We ran DFT (r2SCAN) on MgMn2C (P63/mmc) and found that its lightness (L*) is 74, its redness (a*) is 2, its yellowness (b*) is 3 and its chroma C* is 4.
We ran r2SCAN+rVV10 on Bi1 Zr1 (P4/nmm) and found that its lightness (L*) is 78, its redness (a*) is -2, its yellowness (b*) is 2 and its chroma C* is 3.